Computed values

r2SCAN meta-GGA gives Ti on Zr's site next to interstitial F in monoclinic ZrO2 (space group P21/c) (charge -1) (remark: such values missed their lab check, which had only other elements) an initial-state ΔBE(Zr 3d) vs. defect-free crystal (single atom at r = 2.2 Å from defect center) of 0.22 eV, an initial-state ΔBE(Zr 3d) vs. defect-free crystal (single atom at r = 2.4 Å from defect center) of 0.01 eV and an initial-state ΔBE(Zr 3d) vs. defect-free crystal (single atom at r = 3.8 Å from defect center) of -0.08 eV.